Computed values

According to GGA-PBEsol, HfVO₄ (space group Cmmm) (+3% (001) biaxial strain, out-of-plane dimension fixed) (remark: doubtful) has a strain energy per atom of 26.50 meV per atom.
At the GGA-PBEsol level, TlPbI₃ (space group Pm3̄m) shows a reciprocal of the direction-averaged inverse hole effective mass of 0.134 m₀.
According to PET-OMat-S (machine-learned potential), NbVN₂ (space group P3m1) has a bulk modulus of 216 GPa.
At the rSCAN level, Hf₂Zr₄CB₅ (space group P3m1) shows a density of electronic states g(E) within roughly 0.4 eV on either side of the Fermi level of 0.480 states/eV per atom.